Q: What does DD-PBE0 on HSE06 geometries give for the N<sub>O</sub>-Hf<sub>La</sub> complex in hexagonal La<sub>2</sub>O<sub>3</sub> (P-3m1, trigonal) (charge +1, spin 1/2, on the O site with 6 La at a mean 2.73 Å, about C1 symmetry, nucleus: La with 6 O at 2.36 to 2.71 Å and 1 N at 2.75 Å, 2.75 Å from the atom with the most spin) (remark: this charge is never the stable one; the isotropic part lacks core polarization)?
A: The A<sub>iso</sub>(¹³⁹La) is -11.8 MHz and the axial component T of the ¹³⁹La A-tensor (A∥ = a<sub>iso</sub> + 2T) is 1.74 MHz.